Calculated properties

Na5Mg6Zn4Al5S20 (Pc) / r2SCAN / formation energy -1.38 eV per atom
F-43m BeS(110) on Cmc21 Si2N2O(110) / r²SCAN+rVV10 with HSE06 band edges / valence offset (film less substrate) 0.270 eV / conduction offset (film less substrate) -2.30 eV
rhombohedral GaF₃ (011̄2) on top of aragonite-type LaBO₃ (101) / r²SCAN+rVV10 with HSE06 band edges / valence offset (film less substrate) -4.14 eV / conduction offset (film less substrate) -3.11 eV
Ti2WIn (Fm-3m) / r2SCAN / formation energy -0.11 eV per atom
Cd₀.₃₇₅Zn₀.₆₂₅Se/MgTe₀.₀₆₂₅S₀.₉₃₇₅ heterojunction grown on Zn₀.₇₅Cd₀.₂₅Se(001) / HSE06 + SOC / electron barrier from the first layer into the second 0.923 eV / hole barrier from the first layer into the second 0.838 eV / calculated first layer's gap 1.84 eV / calculated second layer's gap 3.61 eV
Hf4Ga2N (P4/mmm) / r2SCAN / bulk modulus 137 GPa
Ge/In0.25Ga0.75As on Ge(110) / HSE06 + SOC (remark: this method failed a lab check: barrier for electrons) / electron barrier from the first layer into the second -0.169 eV
CaGaGeN₃ (Cc) / DD-RSH-CAM with spin-orbit coupling / calculated excess of the least direct gap over the band gap by DD-RSH-CAM 0.00 eV
hexagonal BN (0001) grown on tetragonal Ga₂AsP (100) [zincblende (110)] / r²SCAN+rVV10 / work of separation 0.265 J/m² / shortest distance across 3.35 Å / interface dipole -0.229 eV
Cd₂In₃Sn₃O₁₂ (I2₁3) / r2SCAN / bulk modulus 164 GPa
fcc Al (100) contact on tetragonal Sr₂TiO₄ (001) / r²SCAN+rVV10 with HSE06 band edges (remark: this method failed a lab check: a barrier's change between two metals on one substrate) / electron barrier -0.0917 eV / hole barrier 3.63 eV
cubic Na₂S (111) grown on cubic CdS (110) / r²SCAN+rVV10 / work of separation 0.529 J/m² / shortest distance across 2.50 Å / interface dipole -2.36 eV